DFT results

crystal  space group  system  theory  remark  result
Cu2HgIn2S5  Cm  holes  r2SCAN + spin-orbit coupling  The undoped crystal's own electrons and holes change the coefficient by 10 μV/K or more up to 10¹⁹ per cm³ at 300 K, up to 10²⁰ at 600 K and up to 10²⁰ at 900 K, and the second set's often at heavier doping and lower temperature too. Those values, of which some even have their sign reversed, hang on the gap, and on giving electrons and holes the same relaxation time. r2SCAN usually makes a gap too narrow. HSE06 gives these bands a gap of 0.75 eV  maximum PF/τ at 600 K with a Seebeck coefficient of at least 100 μV/K in magnitude 11 ×10¹⁰ W/(m K² s)
NaCl-type KI  -  free holes  HSE06 + spin-orbit coupling  -  maximum PF/τ at 300 K 8.7 ×10¹⁰ W/(m K² s); maximum PF/τ at 600 K 22 ×10¹⁰ W/(m K² s); maximum PF/τ at 900 K 34 ×10¹⁰ W/(m K² s)
K2C2O4·H2O  C2/c  n-type carriers  HSE06 + spin-orbit coupling  The electrons are so heavy that they may hop rather than move in bands, which the calculation assumes  maximum PF/τ at 300 K 11 ×10¹⁰ W/(m K² s); maximum PF/τ at 600 K 11 ×10¹⁰ W/(m K² s); maximum PF/τ at 900 K 10 ×10¹⁰ W/(m K² s)
Sr2C3  Fdd2  n-type carriers  r2SCAN + spin-orbit coupling  The undoped crystal's own electrons and holes change the coefficient by 10 μV/K or more up to 10¹⁸ per cm³ at 900 K, and the second set's often at heavier doping and lower temperature too. Those values hang on the gap, and on giving electrons and holes the same relaxation time. r2SCAN usually makes a gap too narrow. HSE06 gives these bands a gap of 1.70 eV  maximum PF/τ at 300 K 17 ×10¹⁰ W/(m K² s); maximum PF/τ at 600 K 33 ×10¹⁰ W/(m K² s); maximum PF/τ at 900 K 48 ×10¹⁰ W/(m K² s)
CsHoS2  R-3m  n-type carriers  r2SCAN + spin-orbit coupling  -  maximum PF/τ at 300 K 11 ×10¹⁰ W/(m K² s); maximum PF/τ at 600 K 31 ×10¹⁰ W/(m K² s); maximum PF/τ at 900 K 55 ×10¹⁰ W/(m K² s)
Mg2Cd2TeSe3  C2  n-type carriers  r2SCAN + spin-orbit coupling  -  maximum PF/τ at 300 K 1.7 ×10¹⁰ W/(m K² s); maximum PF/τ at 600 K 4.6 ×10¹⁰ W/(m K² s); maximum PF/τ at 900 K 8.2 ×10¹⁰ W/(m K² s)
rhombohedral BaCN2  -  free holes  r2SCAN + spin-orbit coupling  -  maximum PF/τ at 300 K 21 ×10¹⁰ W/(m K² s); maximum PF/τ at 600 K 30 ×10¹⁰ W/(m K² s); maximum PF/τ at 900 K 31 ×10¹⁰ W/(m K² s)
HfW2O8  P-3m1  holes  HSE06 + spin-orbit coupling  -  maximum PF/τ at 300 K 24 ×10¹⁰ W/(m K² s); maximum PF/τ at 600 K 30 ×10¹⁰ W/(m K² s); maximum PF/τ at 900 K 32 ×10¹⁰ W/(m K² s)